Computed values

[DFT (r2SCAN)] hafnium nitride (Fm-3m, no. 225), V_Hf–He complex, He adjacent to 6 N: vibrational energy ħω of He in the fixed host (lowest of three modes) = 62 meV, vibrational energy ħω of He in the fixed host (middle of three modes) = 62 meV, vibrational energy ħω of He in the fixed host (highest of three modes) = 62 meV
[DFT (r2SCAN)] TiAlN2 (I41/amd, no. 141), He_i, other low-energy He position, 1 Al + 2 N coordination, distance to nearest ideal Al site 0.95 Å: vibrational energy ħω of He in the fixed host (lowest of three modes) = 61 meV, vibrational energy ħω of He in the fixed host (middle of three modes) = 114 meV, vibrational energy ħω of He in the fixed host (highest of three modes) = 146 meV
[DFT (r2SCAN)] tungsten (Pm-3n, no. 223), He bound to a monovacancy, lowest-energy W site, He coordinated by 14 W: vibrational energy ħω of He in the fixed host (lowest of three modes) = 34 meV, vibrational energy ħω of He in the fixed host (middle of three modes) = 64 meV, vibrational energy ħω of He in the fixed host (highest of three modes) = 64 meV
[DFT (r2SCAN)] tungsten mononitride (Pm-3m, no. 221), V_W–He complex, He adjacent to 4 N: vibrational energy ħω of He in the fixed host (lowest of three modes) = 53 meV, vibrational energy ħω of He in the fixed host (middle of three modes) = 83 meV, vibrational energy ħω of He in the fixed host (highest of three modes) = 83 meV